Calculated properties

TM gives the point defect Zn_In in Ni2AuIn2 (space group P4/mbm, No. 127) (1 of 12 replaced) (remark: doubtful: it includes the strain energy of another functional's geometry) a substitutional energy of 0.42 eV.

MS0 predicts that the point defect Se_S (site 1 of 4) in ZrTaMo2S8 (space group P-6m2, No. 187) (1 of 32 replaced) (remark: doubtful: it includes the strain energy of another functional's geometry) has a substitutional energy of 0.50 eV.

LDA predicts that In substituting for Ge in KGeCl3 (space group P21/m) (1 in 6) (remark: doubtful: it includes the strain energy of another functional's geometry) has a substitutional energy of 0.28 eV.

PBEsol predicts that the point defect Cu_Zn in Sc4AuZnGa2 (space group R-3m, No. 166) (1 of 4 replaced) has a substitutional energy of 0.25 eV.

LDA predicts that the point defect Pb_Sn in SrSn2 (space group P-3m1, No. 164) (1 of 18 replaced) has a substitutional energy of 0.27 eV.

N12 predicts that the point defect Ni_Rh in BaRh2P2 (space group I4/mmm, No. 139) (1 of 10 replaced) has a substitutional energy of 0.59 eV.

HSE06 gives La substituting for Ca in CaC6 (space group R-3m) (1 in 8) (remark: doubtful) a substitutional energy of -0.58 eV.

r2SCAN predicts that Ca substituting for Sr (14-fold site) in Sr10Si10O (space group C2/m) (1 in 20) has a substitutional energy of -0.46 eV.

LDA gives the point defect Co_Ni in SrCuNiP2 (space group I-4m2, No. 119) (1 of 5 replaced) (remark: doubtful: it includes the strain energy of another functional's geometry) a substitutional energy of 0.26 eV.

rev-vdW-DF2 gives the point defect Pd_Au in BaAuSn3 (space group I4mm, No. 107) (1 of 5 replaced) (remark: doubtful: it includes the strain energy of another functional's geometry) a substitutional energy of -0.48 eV.

HSE06 gives Zn substituting for Al (next to 4 P) in Al4NP3 (space group Amm2) (1 in 24) a substitutional energy of 2.09 eV.

HSE06 predicts that the point defect Cr_W in beta-tungsten diphosphide (1 of 12 replaced) (remark: doubtful: it includes the strain energy of another functional's geometry) has a substitutional energy of 1.10 eV.

PBEsol gives the point defect Sb_Sn (site 1 of 8) in AuCuSn2 (space group P3m1, No. 156) (1 of 24 replaced) a substitutional energy of 0.26 eV.

r2SCAN gives Bi substituting for Au in Au3Cu (space group Pm-3m) (1 in 24) a substitutional energy of 1.06 eV.

AM05 predicts that the point defect Ni_Al in AgZn2AlSe4 (space group I-42m, No. 121) (1 of 5 replaced) (remark: doubtful: it includes the strain energy of another functional's geometry) has a substitutional energy of 2.76 eV.

rVV10 predicts that Ir substituting for In (site 2 of 2) in ε-InSe (space group P-6m2) (1 in 16) (remark: doubtful) has a substitutional energy of 2.36 eV.